Calculated properties

formula & symmetry & system & theory & result \\
\hline
MgCd$_4$O$_5$ (magnesium cadmium oxide) & I4/m & -1% biaxial strain in the (100) plane & SevenNet-0 (machine-learned potential) & energy relative to the unstrained structure 1.403 meV per atom; average in-plane stress (tensile positive) -1.759 GPa \\
Hf$_3$Te$_2$ (hafnium telluride) & I4/mmm & +1.5% biaxial strain in the (001) plane & vdW-DF-C09 & frequency of the lowest Γ-point optical mode (negative values denote imaginary frequencies) 65.60 cm⁻¹ \\
SrZrF$_6$ (strontium zirconium fluoride) & Cmme & on the lattice of BaZrF6 & MS1 & calculated direct band gap 6.823 eV \\
Ba-Pt compound BaPt$_3$ & R-3m & - & BEEF-vdW & volume per atom 25.4 A^3/atom \\